According to RPBE ΔSCF on r2SCAN+rVV10 geometries, a surface Cu atom (bonded to 9 Cu, and to Ga of the adsorbate; level with the adsorbate-free surface's top heavy atom; one of 3 alike) beside intact adsorbed GaMe on uncovered (111) face of copper (1.14 nm⁻² coverage) (remark: its lab check passed, but had no case like this) has a BE(Cu 2p3/2) relative to the Fermi edge with single-line experimental calibration of 932.91 eV and a Cu 2p3/2 binding energy shift relative to the substrate peak of 0.10 eV.

At the r2SCAN-D4/SMD//B3LYP-D4 level, SiF₃(SnH₃) + H₂O → SiF₃(OH) + SnH₄ (in water) (purely implicit solvation in pure water, undissociated molecules at 1 M) (remark: checked against only a few measurements) shows a G(products) − G(reactants) at 25 °C of -99.1 kJ/mol.

At the RPBE ΔSCF on r2SCAN+rVV10 geometries level, a C atom (in C2H5Zn; bonded to 2 H, C and Zn) of reacted ZnEt2 (split into C2H5Zn (on Al) and C2H5 (on Al)) on uncovered (111) face of aluminum (0.91 nm⁻² coverage) (remark: not checked against measurements; other products may be lower) shows a core-level C 1s binding-energy shift (relative to C bonded to 2 H, C and Zn in gaseous ZnEt2, after adding the adsorbate-free surface's work function) of -2.04 eV.

According to r2SCAN-D4//ωB97X-D3(BJ), the gas-phase ion-pair formation e⁻ + ZnMe(iPr) → Zn(iPr)⁺ + CH3⁻ + e⁻ (remark: not checked against measurements) has a reaction threshold energy from thermochemistry at 0 K of 9.73 eV.

At the ωB97M-V//ωB97X-D3(BJ) level, the gas-phase reaction MoH2Cp2 + cyclo[OSiH2OSiH2OSiH2] → MoH(OSiH2OSiH2OSiH3)Cp2 (second reactant: a molecular model of a siloxane ring of three Si; surface modeled: silica) (remark: not checked against measurements; part of the path wasn't followed, so the barrier may be higher) shows an enthalpy of the singlet transition state relative to the separated reactants at 298 K of 199.3 kJ/mol.

According to LAK on r2SCAN geometries, an O atom (bonded to 4 Zn; 3.91 Å from the defect) at interstitial H (charge +1; as a hydroxyl; nearest metals Ga at 2.4 Å, Zn at 2.5 Å, Ga at 2.9 Å, In at 3.0 Å and In at 3.0 Å) in a-InGaZnO (In:Ga:Zn = 1:3:2) (remark: such values missed their lab check; a learned potential made the glass) has a ¹⁷O quadrupole coupling C_Q (eQV_zz/h) of -1.42 MHz.

According to transition-state theory on RPBE//r2SCAN+rVV10, the etch step (*Ge)2(*SiCl)SiCl + HCl(g) → (*Ge)(*SiCl)SiCl2 + *GeH (HCl breaking the Si-Ge back bond; Ge in place of two of the site's Si neighbours) on (100) silicon with a 2×1 dimer reconstruction and every dimer atom singly Cl-terminated (computational cell spanning 1.18 nm² in the surface plane) (remark: r2SCAN+rVV10 missed its lab check on barriers) has a decadic logarithm of the barrier-crossing frequency per vacant site in s⁻¹ from the gas at 1 Torr and 25 °C of -35.5, a decadic logarithm of the barrier-crossing frequency per vacant site in s⁻¹ from the gas at 1 Torr and 250 °C of -19.0 and a decadic logarithm of the barrier-crossing frequency per vacant site in s⁻¹ from the gas at 1 Torr and 600 °C of -10.1.

According to dielectric-dependent range-separated hybrid r2SCAN, Nb on Mo's site beside a vacancy of Te in free-standing monolayer 2H-MoTe2 has a charge state with the lowest formation energy at midgap EF of -1 e, a highest thermodynamically stable charge state of 0.00 e and a minimum stable charge state of -1 e.

According to rev-vdW-DF2, the cyclopentadienyl complex [AlCp(N(CH₃)₂)2] on the (Al,Ir)-terminated IrAl(110) facet has a minimum adsorbate–surface Al–Ir distance of 2.50 Å, a shortest bond between an Al atom of the adsorbate and an Al atom of the surface of 2.65 Å, a minimum adsorbate–surface N–Ir distance of 2.26 Å, a minimum adsorbate–surface C–Ir distance of 2.19 Å, a minimum adsorbate–surface C–Al distance of 2.30 Å and a r_max(Al–N), adsorbate-internal bonds of 1.96 Å.

At the ωB97M-V//ωB97X-D3(BJ) level, e + GeCl(NH₂)₂ → Cl + Ge(NH₂)₂+ + 2e (dissociative ionization, gas phase) (remark: not checked against measurements) shows a reaction threshold energy from thermochemistry at 0 K of 10.66 eV.

According to optB88-vdW//rev-vdW-DF2, Cl atom transfer from adsorbed Ti(CH₃)Cl to the Al-terminated Al₃Ti(110) surface, leaving Ti(CH₃)* (remark: the same calculation in rev-vdW-DF2 missed its lab check; the program warned about an electronic state) has an activation barrier relative to the adsorbed reactant of 1.12 eV.

At the r2SCAN-D4//ωB97X-D3(BJ) level, gaseous SiBrI2 (name: bromodiiodosilyl radical) (remark: not checked against measurements) shows a vertical IE of 8.20 eV, a vertical first electron affinity of 2.09 eV, an adiabatic electron affinity (EA_a) of 3.00 eV and a vertical detachment energy of the anion of 3.49 eV.

According to HSE06 hybrid DFT, La replacing Si in the Ru(0001) / a-SiO₂ / Ru(0001) stack with 1.1 O atoms per nm² in excess (interface 1, a-SiO₂ side, 4.5 Å from the electrode's surface plane, site bonded to 4 O, 10.5×10¹³ /cm²) (remark: one site in one model; the defect moves or rebonds away from this site; includes another atom's leaving its site; includes a wider rearrangement of the stack; a lone defect's would differ; run without spin; a hybrid's energy for a metal is a doubtful reference; not checked against measurements) has a formation energy at the electrode's Fermi level (against double hcp La and Si) of -1.90 eV.

At the transition-state theory on ωB97M-V//r2SCAN+rVV10 level, the reaction [C2H3O2]* + Mo(cht)(CO)3 → [C2H3O2]Mo(cht)(CO)2* + CO (Mo(cht)(CO)3 = tricarbonyl(cycloheptatriene)molybdenum) at a full inhibitor layer of acetic acid (bound by AcOH + OH* → C2H3O2* + H2O; 5.4 per nm²), less one molecule per cell, on a-Al₂O₃ slab with 7.2 surface OH per nm² (A = 1.11 nm², P = 10 Pa) (remark: not checked against measurements; from a constrained structure, not a true saddle; one patch of a glass that a learned potential made; the reference layer relaxed to a lower form; the slab has a lower form; with estimated vibrations) shows an Arrhenius activation energy Ea with the adsorbed state as initial state, T = 250 °C of 1.74 eV, a decadic logarithm of the rate coefficient in s⁻¹ for reaction out of the adsorbed state at 250 °C of -4.9, a log10 of the reverse rate constant in s⁻¹ at 250 °C of 3.9 and a log10 of the fraction of impinging molecules that react at 250 °C of -14.6.

According to transition-state theory on optB88-vdW//r2SCAN+rVV10, HfCl4 adsorbed on a full inhibitor layer of benzoic acid (bound by PhCOOH + NH2* → C7H5O2* + NH3; 4.3 per nm²) on a-Si₃N₄ slab terminated by NH₂ (4.3 nm⁻²) and NH (4.3 nm⁻²) (A = 1.16 nm², P = 10 Pa) (remark: not checked against measurements; one patch of a glass that a learned potential made; the slab has a lower form; with estimated vibrations) has a common logarithm of the fraction of sites occupied by the intact molecule at equilibrium at 250 °C, disregarding reactions of -8.3.

According to HSE06-D3(BJ)//r2SCAN+rVV10 with a CCSD(T) cluster correction, the etch step (*O)3Sn(OH) + HCl(g) → (*O)3SnCl + H2O(g) (HCl replacing OH; Sn in place of the reacting Si atom) on hydroxylated (101) face of α-cristobalite (SiO₂) bearing 4.9 Q³ silanols per nm² (computational cell spanning 1.63 nm² in the surface plane) (remark: r2SCAN+rVV10 missed its lab check on barriers; a higher saddle may lie on the way; the saddle covers only a later part of the step) has an energy barrier measured from the path's initial state of 0.20 eV, an E(TS) − E(separated reactants) of -0.87 eV and an overall Ea (max. rise from any state to a later one, incl. desorption) of 0.57 eV.